Simulation summary

rev-vdW-DF2//r2SCAN+rVV10 run on bulk crystalline GaF3 (R-3c), etch reaction GaF3(s) + 2 PEt3(g) → GaF3(PEt3)2(g) (remark: only r2SCAN+rVV10 has a lab check's verdict) finished: overall energy of reaction per atom etched = -0.27 eV
ωB97M-V//r2SCAN+rVV10 run on CuBr(110), reaction Cu* + Br* + pyridine(g) → Cu vacancy + CuBr(py)(g) (py = pyridine) at a top Cu atom (originally bonded to 3 Br), 1.78 nm² supercell (remark: not checked against measurements; the whole slab distorted, so it may not be the real surface) finished: overall energy of reaction per atom etched = 1.03 eV
ωB97M-V//r2SCAN+rVV10 run on bulk crystalline Y2O3 (Ia-3), etch reaction 1/2 Y2O3(s) + 3 HCl(g) + 2 PMe3(g) → YCl3(PMe3)2(g) + 1.5 H2O(g) (remark: only r2SCAN+rVV10 has a lab check's verdict) finished: overall energy of reaction per atom etched = -1.23 eV
HSE06-D3(BJ)//r2SCAN+rVV10 run on bulk YF3 (Pnma), etch reaction YF3(s) + 2 PMe3(g) → YF3(PMe3)2(g) (remark: only r2SCAN+rVV10 has a lab check's verdict) finished: overall energy of reaction per atom etched = 2.38 eV
ωB97M-V//r2SCAN+rVV10 run on bulk crystalline AgCl (Fm-3m), etch reaction AgCl(s) + CH3OH(g) → Ag(OCH3)(g) + HCl(g) (remark: only r2SCAN+rVV10 has a lab check's verdict) finished: overall energy of reaction per atom etched = 4.03 eV
rev-vdW-DF2//r2SCAN+rVV10 run on CuCl(110), reaction Cu* + Cl* + TMEDA(g) → Cu vacancy + CuCl(TMEDA)(g) (TMEDA = tetramethylethylenediamine) at a top Cu atom (originally bonded to 3 Cl), 1.60 nm² supercell (remark: not checked against measurements; the whole slab distorted, so it may not be the real surface) finished: overall energy of reaction per atom etched = 0.48 eV
rev-vdW-DF2//r2SCAN+rVV10 run on bulk crystalline MnCl2 (R-3m), etch reaction MnCl2(s) + 2 H2O(g) → Mn(OH)2(g) + 2 HCl(g) (remark: only r2SCAN+rVV10 has a lab check's verdict) finished: overall energy of reaction per atom etched = 3.49 eV
HSE06-D3(BJ)//r2SCAN+rVV10 run on 6-fold site of α-AlF3(01-12), reaction Al* + 3 F* + 3 iPrOH(g) → Al vacancy + Al(OiPr)3(g) + 3 HF(g) at a top Al atom (originally bonded to 6 F), 1.92 nm² supercell (remark: r2SCAN+rVV10 missed its lab check on which materials etch) finished: overall energy of reaction per atom etched = 6.69 eV